Computed values

Ge2 N4 Si1 (space group I-42d, #122), neutral N monovacancy (VN), 28-atom cell by LAK -> net spin magnetic moment per cell 1 μ_B, highest spin moment of any atom 0.239 μ_B
Co1 F4 Mn1 (space group Cmm2, #35), neutral Mn monovacancy (VMn), 24-atom cell by DFT-PBE (remark: doubtful: the moment doesn't fit the electron count, so bands are partly filled on this k-mesh) -> net spin magnetic moment per cell 3.945 μ_B, highest spin moment of any atom 4.341 μ_B
Ga2 S1 Se1 (space group R3m, #160), Cd incorporated on the Ga sublattice (CdGa) (next to 1 Ga and 3 S), 25% Cd by r2SCAN+rVV10 (remark: doubtful) -> net spin magnetic moment per cell 0.267 μ_B, highest spin moment of any atom 0.091 μ_B
hexagonal Na3Sb (space group P63/mmc), Cd substituting for Na (9-fold site), 1 in 18 by DFT-PBE (remark: doubtful) -> net spin magnetic moment per cell 0.008 μ_B, highest spin moment of any atom 0.000 μ_B
Mg2 O5 Zn3 (space group R3m, #160), Mn incorporated on the Zn sublattice (MnZn) (site 3 of 3), 11.1% Mn by DFT-PBEsol -> net spin magnetic moment per cell 4.962 μ_B, highest spin moment of any atom 4.265 μ_B
Al2 Ga1 N3 (space group P3m1, #156), neutral N monovacancy (VN) (next to 1 Al and 3 Ga), 24-atom cell by DFT-PBE (remark: doubtful) -> net spin magnetic moment per cell 0.062 μ_B, highest spin moment of any atom 0.003 μ_B
Ge1 Mg2 N4 Si1 (space group P21, #4), Ga incorporated on the Si sublattice (GaSi), 1 in 4 by DFT-PBEsol -> net spin magnetic moment per cell 0.940 μ_B, highest spin moment of any atom 0.138 μ_B
CuPt-ordered InGaSb2, neutral antisite Sb on the In sublattice (SbIn), 28-atom cell by DFT-PBE (remark: doubtful) -> net spin magnetic moment per cell 0.248 μ_B, highest spin moment of any atom 0.033 μ_B
C15 TaCo2 (space group Fd-3m), Nb substituting for Ta, 1 in 8 by rSCAN (remark: doubtful) -> net spin magnetic moment per cell 24.61 μ_B
theta-Al2O3, neutral interstitial H (H_{i}), 30-atom cell by DFT-PBE -> net spin magnetic moment per cell 1 μ_B, highest spin moment of any atom 0.241 μ_B
Mn1 S1 (space group R-3m, #166), N incorporated on the S sublattice (NS), 1 in 14 by DFT-PBEsol (remark: doubtful) -> net spin magnetic moment per cell 0.003 μ_B, highest spin moment of any atom 3.929 μ_B
C1 Hf1 (space group P63mc, #186), N incorporated on the C sublattice (NC) (site 1 of 2), 6.25% N by DFT-PBE (remark: doubtful) -> net spin magnetic moment per cell 0.278 μ_B, highest spin moment of any atom 0.011 μ_B
Hf1 S4 Ti1 (space group Pc, #7), Cl incorporated on the S sublattice (ClS) (site 4 of 4), 1 in 16 by DFT-PBE (remark: doubtful: the cell isn't fully relaxed) -> net spin magnetic moment per cell 0.004 μ_B, highest spin moment of any atom 0.005 μ_B
tetragonal SrMoO4, neutral Sr monovacancy (VSr), 24-atom cell by LAK -> net spin magnetic moment per cell 2 μ_B, highest spin moment of any atom 0.522 μ_B
In4 S1 Se3 (space group P3m1, #156), Si incorporated on the In sublattice (SiIn) (site 4 of 4), 1 in 16 by optB88-vdW (remark: doubtful: the moment doesn't fit the electron count, so bands are partly filled on this k-mesh) -> net spin magnetic moment per cell 0.773 μ_B, highest spin moment of any atom 0.089 μ_B
Ba2SrTi3O9 (space group Pm), Fe substituting for Ti (site 1 of 2), 1 in 6 by DFT-PBEsol -> net spin magnetic moment per cell 4 μ_B, highest spin moment of any atom 3.196 μ_B